Relaxed structures from a DFT study of Be on In's site at the perfect screw dislocation in InP (F-43m)

They can include metastable forms and reference structures, such as a clean host or a free molecule. Learned potentials proposed many of the starting structures, and made any amorphous part.

The defect in the dipole's cell (BeIn287P288, charge +1), relaxed in r2SCAN:
576
Lattice="22.1075 -20.4519 2.0873 21.4886 20.4519 -2.0897 0 0 16.707" pbc="T T T"
In 31.319 10.637 -1.017
P 14.389 9.725 -0.798
P 28.899 9.824 -0.784
In 14.386 7.168 -0.699
P 26.484 6.432 -0.574
P 21.642 9.807 -0.569
In 16.799 10.587 -0.644
In 24.048 10.685 -0.604
P 16.802 13.143 -0.626
In 26.459 14.11 -0.64
P 19.244 6.376 -0.534
In 21.647 7.253 -0.507
P 24.048 13.24 -0.544
In 19.206 14.02 -0.524
In 19.274 3.825 -0.361
In 26.488 3.885 -0.394
P 19.187 16.573 -0.366
P 24.101 2.994 -0.307
In 21.584 17.462 -0.334
In 17.108 0.405 -0.024
In 42.397 0.416 0.01
In 24.201 0.454 0.045
P 21.498 20.007 -0.028
P 14.777 -0.536 0.061
P 29.084 -0.4 0.142
In 6.025 0.495 0.108
In 31.485 0.468 0.236
In 21.886 -2.984 0.31
P 26.746 -3.804 0.432
In 14.703 -3.078 0.424
P 5.917 3.034 0.42
In 37.418 3.733 0.455
In 29.158 -2.957 0.562
P 12.351 -4.052 0.744
P 35.022 2.788 0.654
In 8.325 3.846 0.686
In 12.286 -6.57 0.824
P 8.326 6.413 0.791
P 31.623 -7.25 0.866
In 32.544 7.218 0.927
P 10.745 9.776 1.025
P 32.546 9.777 1.033
In 10.743 7.21 1.139
P 9.838 -7.257 1.185
In 34.05 -6.479 1.184
P 34.062 -3.926 1.199
P 30.125 6.419 1.276
In 13.165 10.593 1.256
In 27.687 10.703 1.325
P 13.231 2.888 1.39
In 30.107 3.873 1.385
P 15.612 6.34 1.427
P 27.696 13.263 1.411
In 15.58 13.995 1.447
P 11.157 -0.617 1.529
In 18.02 7.205 1.538
In 25.266 7.29 1.515
P 18.015 9.762 1.463
P 25.274 9.844 1.47
In 20.422 10.634 1.522
P 4.945 -3.784 1.64
In 36.461 -3.071 1.575
In 7.344 -2.877 1.565
In 15.625 3.781 1.596
P 22.866 6.408 1.589
P 20.415 13.189 1.565
In 22.82 14.066 1.564
P 27.714 3.013 1.684
P 22.791 16.617 1.737
P 20.49 2.963 1.759
In 22.882 3.855 1.76
P 36.334 -0.543 1.976
In 13.465 0.381 2.016
P 18.208 -0.47 2.135
In 20.597 0.421 2.101
In 38.734 0.352 2.072
In 2.387 0.454 2.082
P 7.242 -0.357 2.174
P 25.451 -0.405 2.154
In 27.843 0.485 2.184
P 20.809 -17.49 2.404
In 23.209 -16.602 2.414
P 23.121 -3.832 2.417
In 18.285 -3.02 2.404
P 15.887 -3.9 2.538
In 25.525 -2.953 2.489
P 38.653 2.896 2.5
In 4.719 3.878 2.526
P 23.177 -14.048 2.569
In 18.328 -13.267 2.61
In 20.734 -9.827 2.622
P 20.731 -7.267 2.57
In 23.139 -6.389 2.584
P 15.916 -14.154 2.716
In 25.585 -13.182 2.651
P 18.324 -10.706 2.673
P 25.58 -10.621 2.68
P 27.986 -7.193 2.728
In 15.893 -6.456 2.674
P 30.389 -3.797 2.704
In 11.041 -3.022 2.703
P 32.633 -0.278 2.704
In 27.986 -9.752 2.822
P 9.554 3.124 2.846
In 33.68 3.707 2.837
In 13.483 -9.869 2.89
P 13.488 -7.314 2.927
In 30.405 -6.36 2.907
P 33.744 6.286 2.95
In 32.749 -2.843 3.088
In 9.489 0.587 3.094
In 31.329 10.669 3.156
P 35.278 -7.303 3.292
In 8.628 -6.333 3.317
P 11.983 6.348 3.278
P 31.275 2.849 3.42
In 11.989 3.775 3.402
In 28.895 7.299 3.375
P 14.38 9.768 3.381
P 28.906 9.851 3.387
P 8.667 -3.761 3.516
In 14.39 7.204 3.483
In 16.796 10.611 3.535
In 26.461 14.094 3.532
P 19.241 6.357 3.644
P 26.488 6.447 3.595
P 21.645 9.795 3.608
In 24.051 10.672 3.572
P 16.785 13.168 3.555
P 24.051 13.227 3.63
P 37.668 -3.906 3.671
Be 31.045 0.722 3.652
P 16.853 2.918 3.734
In 26.487 3.898 3.748
In 21.644 7.24 3.671
In 19.195 14.031 3.657
In 3.705 -2.951 3.775
In 40.067 -3.032 3.816
In 19.257 3.801 3.818
P 19.161 16.585 3.815
In 21.563 17.468 3.847
P 24.103 3 3.863
In 34.899 0.378 4.016
P 40 -0.485 4.11
P 3.539 -0.417 4.162
P 21.831 -0.446 4.194
In 16.903 0.382 4.16
In 42.386 0.413 4.164
In 5.911 0.456 4.25
In 24.205 0.457 4.188
P 21.462 20.013 4.159
P 14.465 -0.489 4.264
P 29.235 -0.255 4.278
P 24.427 -17.452 4.483
In 19.568 -16.657 4.515
P 19.504 -3.88 4.498
In 21.902 -2.995 4.483
P 26.796 -3.752 4.611
In 14.638 -3.035 4.599
P 5.945 3.019 4.599
In 37.389 3.737 4.624
P 19.549 -14.098 4.681
P 26.804 -14.017 4.744
In 21.958 -13.213 4.663
P 21.956 -10.652 4.712
P 17.113 -7.317 4.745
P 24.374 -7.208 4.689
In 19.517 -6.436 4.655
In 29.207 -2.827 4.712
In 14.684 -13.322 4.836
In 17.107 -9.876 4.775
In 24.367 -9.773 4.755
In 26.785 -6.322 4.787
P 34.965 2.864 4.828
In 29.212 -13.161 4.932
P 14.7 -10.761 4.93
P 29.214 -10.602 4.925
P 12.198 -3.78 4.893
In 8.327 3.968 4.906
P 31.631 -7.216 5.033
In 12.232 -6.373 4.991
P 8.318 6.503 4.979
In 32.544 7.217 5.081
In 31.634 -9.782 5.154
P 34.003 -3.785 5.244
P 10.748 9.811 5.195
P 32.546 9.778 5.197
In 34.036 -6.348 5.294
In 10.755 7.243 5.309
P 9.834 -7.218 5.365
P 30.118 6.441 5.43
In 13.151 10.676 5.419
In 30.079 3.894 5.46
In 27.684 10.693 5.504
P 13.217 2.826 5.601
P 15.61 6.316 5.593
P 18.018 9.757 5.63
P 25.272 9.837 5.65
P 27.682 13.248 5.594
In 15.554 14.041 5.617
In 36.414 -2.996 5.716
In 7.369 -2.924 5.715
In 18.017 7.197 5.712
In 25.27 7.285 5.69
In 20.426 10.632 5.695
P 20.424 13.189 5.732
In 22.831 14.068 5.735
P 4.957 -3.805 5.809
In 15.615 3.751 5.783
P 22.87 6.405 5.767
P 20.494 2.962 5.932
P 27.693 3.058 5.858
In 22.885 3.853 5.93
P 22.808 16.622 5.897
P 36.348 -0.455 6.037
In 9.469 0.551 6.047
P 18.213 -0.481 6.23
In 20.596 0.416 6.233
In 38.749 0.374 6.191
In 27.775 0.525 6.212
P 7.128 -0.418 6.3
P 25.416 -0.406 6.307
In 2.368 0.452 6.294
In 13.363 0.344 6.45
P 20.801 -17.494 6.572
In 23.201 -16.608 6.583
P 23.126 -3.83 6.599
In 18.274 -3.026 6.559
P 23.182 -14.051 6.741
P 15.878 -3.912 6.667
In 25.531 -2.953 6.655
P 38.655 2.91 6.658
In 4.712 3.874 6.675
In 18.318 -13.265 6.783
In 25.589 -13.174 6.826
In 20.733 -9.826 6.8
P 20.733 -7.266 6.753
In 15.892 -6.466 6.829
In 23.141 -6.39 6.76
P 15.906 -14.148 6.898
P 18.323 -10.704 6.855
P 25.586 -10.614 6.853
P 27.999 -7.189 6.902
P 30.43 -3.759 6.877
In 13.48 -9.868 7.018
In 27.998 -9.754 6.99
P 13.479 -7.312 7.019
P 33.052 -0.448 6.966
P 9.545 2.988 6.973
In 33.767 3.802 7.002
In 30.412 -6.33 7.073
In 11.047 -3.13 7.135
P 33.765 6.363 7.132
In 31.322 10.641 7.332
P 35.233 -7.198 7.449
In 32.836 -2.936 7.353
P 11.968 6.347 7.443
In 8.608 -6.355 7.509
In 11.942 3.779 7.549
P 14.383 9.754 7.508
P 11.159 -0.614 7.621
P 31.305 3.163 7.587
In 14.385 7.191 7.635
In 28.897 7.284 7.551
P 28.901 9.834 7.566
P 8.618 -3.797 7.729
In 16.793 10.611 7.695
P 16.788 13.17 7.699
In 26.466 14.103 7.715
P 37.616 -3.852 7.83
In 31.104 0.682 7.842
P 19.254 6.373 7.82
P 26.487 6.448 7.781
In 21.657 7.249 7.849
P 21.65 9.804 7.786
In 24.057 10.679 7.75
P 24.053 13.235 7.81
In 19.198 14.032 7.817
In 3.723 -2.941 7.94
P 16.891 2.929 7.914
In 26.473 3.904 7.935
In 40.032 -3.012 7.991
P 24.095 3 8.045
In 19.283 3.823 7.995
P 19.175 16.586 7.96
In 21.578 17.465 8.005
In 35.109 0.378 8.207
P 39.921 -0.466 8.297
P 3.626 -0.403 8.333
In 17.115 0.403 8.331
In 42.325 0.414 8.344
P 21.477 20.011 8.29
P 14.783 -0.535 8.415
P 21.791 -0.436 8.37
P 28.93 -0.386 8.423
In 24.18 0.457 8.358
In 6.026 0.494 8.46
P 24.416 -17.451 8.658
In 19.567 -16.648 8.681
P 19.486 -3.865 8.67
In 21.888 -2.985 8.653
P 19.551 -14.092 8.85
In 21.96 -13.216 8.833
In 19.51 -6.422 8.829
P 26.764 -3.792 8.794
In 14.704 -3.077 8.775
P 5.917 3.033 8.771
In 37.426 3.768 8.789
P 26.804 -14.018 8.919
P 21.957 -10.657 8.886
In 24.367 -9.784 8.931
P 17.101 -7.291 8.923
P 24.365 -7.223 8.866
In 29.181 -2.936 8.896
In 14.7 -13.257 9.01
In 17.107 -9.851 8.951
In 26.775 -6.356 8.964
P 35.018 2.873 8.979
In 8.325 3.845 9.037
In 29.206 -13.145 9.14
P 14.689 -10.695 9.104
P 29.212 -10.588 9.112
P 12.353 -4.051 9.097
P 8.326 6.413 9.141
P 31.631 -7.204 9.211
In 12.288 -6.568 9.174
In 31.636 -9.778 9.335
In 32.56 7.232 9.276
P 10.746 9.777 9.368
P 32.551 9.789 9.387
P 9.84 -7.254 9.538
In 34.03 -6.339 9.532
In 10.743 7.21 9.487
P 33.985 -3.743 9.587
P 30.123 6.484 9.637
In 13.172 10.586 9.574
P 13.233 2.888 9.739
In 30.054 3.955 9.708
In 27.696 10.695 9.687
P 15.612 6.343 9.759
P 18.012 9.767 9.798
P 25.279 9.844 9.831
P 27.7 13.257 9.769
In 15.582 14.001 9.786
In 36.424 -3.02 9.943
In 7.346 -2.881 9.917
P 11.161 -0.617 9.884
In 15.626 3.783 9.941
P 22.875 6.407 9.949
In 18.019 7.209 9.883
In 25.275 7.291 9.877
In 20.421 10.637 9.868
P 20.413 13.193 9.905
In 22.82 14.066 9.911
P 4.949 -3.79 9.991
P 27.695 3.059 10.046
P 20.5 2.964 10.119
In 22.893 3.855 10.123
P 22.789 16.619 10.076
P 36.275 -0.471 10.332
In 13.47 0.38 10.37
In 38.711 0.391 10.418
In 2.374 0.451 10.42
P 18.22 -0.466 10.491
P 7.243 -0.36 10.524
P 25.379 -0.412 10.491
In 20.611 0.422 10.459
In 27.721 0.538 10.452
P 20.791 -17.491 10.745
In 23.197 -16.607 10.761
P 23.112 -3.834 10.768
In 18.288 -3.017 10.754
In 25.513 -2.96 10.833
P 38.653 2.929 10.844
P 23.174 -14.051 10.917
P 20.73 -7.265 10.921
In 23.136 -6.392 10.933
P 15.89 -3.895 10.89
In 4.713 3.87 10.875
In 18.335 -13.255 10.957
In 25.583 -13.182 11
P 18.328 -10.696 11.023
P 25.585 -10.619 11.031
In 20.738 -9.824 10.972
In 15.896 -6.45 11.025
P 15.922 -14.125 11.06
P 28 -7.183 11.088
P 30.442 -3.755 11.098
In 11.043 -3.024 11.057
In 13.489 -9.859 11.239
In 27.993 -9.748 11.174
P 9.552 3.119 11.197
In 33.852 3.78 11.173
P 13.491 -7.306 11.278
In 30.424 -6.351 11.266
P 33.781 6.339 11.311
In 9.489 0.583 11.447
In 31.335 10.668 11.515
P 35.286 -7.309 11.59
P 11.981 6.341 11.625
In 8.63 -6.335 11.672
P 31.378 3.116 11.744
P 14.384 9.747 11.707
In 32.846 -3.081 11.8
In 11.986 3.769 11.751
In 14.392 7.187 11.821
In 28.903 7.294 11.763
P 28.912 9.847 11.759
P 8.668 -3.762 11.87
In 16.795 10.6 11.876
In 24.046 10.675 11.926
P 16.794 13.158 11.887
In 26.459 14.093 11.886
P 37.69 -3.894 11.993
P 19.237 6.36 11.993
P 26.495 6.449 11.968
In 21.641 7.242 12.024
P 21.639 9.798 11.959
P 24.046 13.23 11.982
In 19.2 14.031 12
In 3.705 -2.954 12.122
P 16.852 2.922 12.084
In 26.499 3.905 12.147
In 40.091 -3.017 12.155
P 24.118 3.002 12.233
In 19.257 3.804 12.172
P 19.178 16.586 12.153
In 21.578 17.471 12.193
P 40.021 -0.468 12.431
P 3.532 -0.419 12.501
In 16.909 0.385 12.514
In 42.409 0.42 12.497
In 31.101 0.763 12.475
P 21.476 20.017 12.499
P 14.471 -0.488 12.618
P 21.844 -0.439 12.562
P 28.918 -0.407 12.599
In 5.906 0.45 12.596
In 35.322 0.426 12.573
In 24.223 0.462 12.575
P 24.418 -17.456 12.83
In 21.899 -2.989 12.837
In 19.575 -16.648 12.862
P 19.503 -3.873 12.851
P 5.939 3.012 12.949
P 19.551 -14.091 13.03
In 21.96 -13.215 13.014
P 24.353 -7.226 13.042
In 19.521 -6.428 13.007
P 26.737 -3.797 12.972
In 14.641 -3.034 12.952
In 37.461 3.788 12.995
P 26.796 -14.026 13.095
P 21.952 -10.656 13.063
In 17.121 -9.859 13.127
In 24.362 -9.788 13.107
P 17.118 -7.303 13.098
In 26.762 -6.363 13.145
In 29.153 -2.974 13.109
P 33.042 -0.665 13.149
In 14.72 -13.282 13.188
P 12.2 -3.78 13.248
P 35.051 2.908 13.206
In 29.205 -13.179 13.283
P 14.714 -10.73 13.284
P 29.204 -10.621 13.278
In 12.235 -6.373 13.346
In 8.322 3.954 13.258
P 8.31 6.487 13.332
P 31.634 -7.259 13.393
In 31.627 -9.824 13.507
In 32.568 7.213 13.455
P 10.747 9.776 13.552
P 32.55 9.773 13.559
P 9.836 -7.219 13.722
In 34.094 -6.596 13.7
P 34.177 -4.069 13.74
In 10.749 7.215 13.663
P 30.145 6.418 13.822
In 13.177 10.561 13.792
P 15.602 6.316 13.947
In 27.679 10.694 13.866
P 13.212 2.824 13.953
In 30.124 3.877 13.975
P 18.01 9.755 13.98
P 25.267 9.84 14.006
In 20.418 10.633 14.045
P 27.678 13.249 13.951
In 15.589 13.972 13.983
In 36.53 -3.082 14.114
In 7.366 -2.926 14.068
In 15.61 3.751 14.134
P 22.864 6.406 14.122
In 18.01 7.196 14.062
In 25.263 7.288 14.055
P 20.419 13.191 14.084
In 22.826 14.071 14.088
P 4.953 -3.805 14.161
P 27.732 3.023 14.237
P 20.493 2.964 14.288
In 22.884 3.854 14.295
P 22.805 16.626 14.254
In 9.462 0.546 14.4
P 36.613 -0.542 14.501
P 18.218 -0.477 14.587
In 20.604 0.419 14.599
In 38.943 0.4 14.593
In 2.38 0.452 14.64
P 7.12 -0.42 14.651
P 25.44 -0.405 14.704
In 27.82 0.503 14.73
In 13.36 0.343 14.801
P 20.804 -17.489 14.922
In 23.204 -16.609 14.935
In 18.275 -3.023 14.915
P 15.879 -3.91 15.023
P 23.11 -3.831 14.954
In 25.508 -2.957 15.026
P 38.694 2.92 15.029
In 4.711 3.869 15.029
P 23.178 -14.053 15.095
In 18.343 -13.245 15.14
P 20.73 -7.261 15.107
In 23.136 -6.39 15.116
In 25.585 -13.185 15.18
P 18.331 -10.688 15.21
P 25.575 -10.627 15.208
In 20.74 -9.819 15.155
In 15.894 -6.464 15.186
P 15.932 -14.111 15.257
In 27.989 -9.782 15.347
P 27.981 -7.221 15.257
P 30.416 -3.833 15.255
P 9.54 2.982 15.328
In 13.485 -9.867 15.379
P 13.48 -7.311 15.376
In 30.399 -6.402 15.436
P 33.104 -0.743 15.373
In 33.787 3.774 15.413
In 11.046 -3.132 15.489
P 33.776 6.336 15.501
In 32.885 -3.265 15.743
P 35.292 -7.343 15.846
P 11.965 6.337 15.803
In 8.606 -6.355 15.864
In 11.937 3.771 15.906
In 28.893 7.271 15.928
P 11.155 -0.616 15.973
P 31.397 2.921 16.013
P 8.615 -3.798 16.084
P 37.697 -3.928 16.214
In 3.721 -2.938 16.294
P 16.882 2.932 16.268
In 40.087 -3.029 16.354
In 35.278 0.304 16.53
P 40.022 -0.488 16.695
P 3.624 -0.4 16.689
P 21.805 -0.434 16.736
P 24.416 -17.451 17.012
In 19.601 -16.635 17.047
P 19.484 -3.865 17.027
P 19.561 -14.084 17.21
In 21.968 -13.212 17.191
P 21.956 -10.655 17.242
P 24.357 -7.227 17.219
In 19.509 -6.423 17.187
P 26.798 -14.025 17.275
In 17.107 -9.853 17.309
In 24.364 -9.787 17.287
P 17.101 -7.293 17.279
In 26.765 -6.365 17.316
In 14.707 -13.264 17.377
In 29.201 -13.161 17.495
P 14.689 -10.702 17.463
P 29.203 -10.607 17.47
In 31.63 -9.814 17.69
